Compound, Space group, System, Functional, Result
Co₇Ag₅Cu₂, P3m1, -, vdW-DF2, D(E) averaged from about 0.4 eV below to about 0.4 eV above E_F 0.744 states/eV per atom; electron spin polarization in an energy window around E_F -60.62 %; largest single-site spin moment (m_max) 1.739 μB
NiIn₂, Fm-3m, -, r2SCAN, calculated band gap E_g 0.00 eV
CaPt3Al2, P6/mmm, "Sc substituting for Ca, 16.7% Sc", optB88-vdW, D(E) averaged from about 0.4 eV below to about 0.4 eV above E_F 0.318 states/eV per atom
Mg₅Zn (10-10), R32, 7.7 Å thin film, HSE06, D(E) averaged from about 0.2 eV below to about 0.2 eV above E_F 0.366 states/eV per atom
In₄Ga₂AlP₇, Cm, "neutral indium interstitial (Inᵢ), vs. pure elements, 42 atoms/cell", MACE-MPA-0 (machine-learned potential), defect formation enthalpy ΔH_f 2.77 eV
CsAuTe (0 0 1), Pmma, 21.8 Å thin film, PBEsol+D3(BJ), CBM depth below vacuum 1.83 eV
PtAgCu₃, I4mm, "neutral copper vacancy (V(Cu)) (next to 9 Cu and 4 Pt), 45-atom supercell", r2SCAN, D(E) averaged from about 0.4 eV below to about 0.4 eV above E_F 0.350 states/eV per atom
AuAl₇, Fm-3m, "indium-for-aluminum substitution (In(Al)) (next to 12 Al), 1/56 substitution", PBEsol, energy of substitution 0.87 eV
Sc₄InGeC₂, P-6m2, -, MACE-MPA-0 (machine-learned potential), bulk modulus 83 GPa
V4Au2CN, P-3m1, -, PBEsol, "second-order elastic constant C33 363.8 GPa; second-order elastic constant C44 82.94 GPa; Poisson's ratio (Hill) 0.304; aggregate compressional wave velocity V_P 5.715 km s⁻¹; speed of sound (shear waves, polycrystal) 3.034 km s⁻¹; elastic-constant Debye temperature T_D 440.7 K"
RuCoGaGe (1 1 0), F-43m, 4.2 Å thin film, r2SCAN, E_surf 1.28 J/m²
CoNiPtCu₄, C2/c, -, MACE-MPA-0 (machine-learned potential), "speed of sound (shear waves, polycrystal) 2.310 km s⁻¹; elastic-constant Debye temperature T_D 334.2 K"